r2SCAN predicts that Ba2Sr2ZnSc2HfO8Te2 (space group I-4m2) has a formation energy of -3.06 eV per atom.